Calculated properties

r2SCAN run on In2GaAlP4 (P1, No. 1), ordered P1 structure with 58% unlike-atom pairs (remark: doubtful: it includes the strain energy of another functional's geometry) finished: configurational energy relative to the ordered Cm structure containing 46% unlike pairs = -11.45 meV atom⁻¹
HSEsol run on Sn4S3Se5 (Cm), Cm order with 33% unlike pairs (remark: doubtful: it includes the strain energy of another functional's geometry) finished: configurational energy relative to the ordered Cm structure containing 46% unlike pairs = 2.428 meV atom⁻¹
PBE run on In4NPAs2 (P1, No. 1), ordered P1 structure with 58% unlike-atom pairs (remark: doubtful: it relaxed to a cell whose proportions differ from the given one's by over 8%) finished: configurational energy relative to the ordered Cm structure containing 46% unlike pairs = -9.130 meV atom⁻¹
Stillinger-Weber (force field) run on CdHgZn2S4 (P1), P1 order with 54% unlike pairs finished: configurational energy relative to the ordered Cm structure containing 46% unlike pairs = -9.435 meV atom⁻¹
PBE run on InGaAl2Sb4 (P1, No. 1), ordered P1 structure with 54% unlike-atom pairs (remark: doubtful: it includes the strain energy of another functional's geometry) finished: configurational energy relative to the ordered Cm structure containing 46% unlike pairs = 3.690 meV atom⁻¹
PBE run on Hg4S2SeTe (P1), P1 order with 50% unlike pairs finished: configurational energy relative to the ordered Cm structure containing 46% unlike pairs = -4.682 meV atom⁻¹